FeCoPd2 in #225, on the lattice of FeCoMn2 | DFT-PBEsol | N(E) within ~0.2 eV of EF: 1.420 states/eV per atom | average electron speed at the Fermi level: 2.560 10⁵ m/s | spin polarization near the Fermi level: -55.86 % | elastic stiffness constant C11: 291.7 GPa | elastic stiffness constant C12: 458.5 GPa | elastic stiffness constant C44: 223.6 GPa
K4SnP2 in #166 | PBEsol+D3 | N(E) within ~0.2 eV of EF: 0.835 states/eV per atom
Sn3As2 in #224 | DFT-PBEsol (remark: doubtful: the k-mesh, or the interpolation on it, may be too coarse) | N(E) within ~0.2 eV of EF: 0.275 states/eV per atom
Ti2VMoN2 in #44, +2% uniaxial strain along [010] | DFT-PBEsol | N(E) within ~0.2 eV of EF: 0.706 states/eV per atom | strain energy: 5.200 meV atom⁻¹ | axial stress under uniaxial loading (tensile positive): 7.277 GPa
VSn3S8, sheet, +0.75% biaxial strain in its plane | RPBE (remark: doubtful: the cells may be in different spin or electronic states, so their differences needn't come from the stated change) | N(E) within ~0.2 eV of EF: 0.322 states/eV per atom | spin polarization near the Fermi level: 98.21 % | maximum local spin moment: 0.904 Bohr magnetons
Nb3CN2 in #71 | DFT-PBE | N(E) within ~0.2 eV of EF: 0.432 states/eV per atom | intraband plasma frequency ωp (isotropic average): 7.000 eV | bulk resistivity × MFP, directional mean: 7.267 10⁻¹⁶ Ω m²
Ag3Zn3Ge2 in #25, +2.4% biaxial strain in the (001) plane, other dimensions held | DFT (r2SCAN) | N(E) within ~0.2 eV of EF: 0.327 states/eV per atom | mean in-plane stress (negative in compression): 3.728 GPa
PtTe in #166, +2% biaxial strain in the (0001) plane, other dimensions held | PBE+D3(BJ) | N(E) within ~0.2 eV of EF: 0.478 states/eV per atom | average electron speed at the Fermi level: 7.964 10⁵ m/s | strain energy: 11.21 meV atom⁻¹ | mean in-plane stress (negative in compression): 4.166 GPa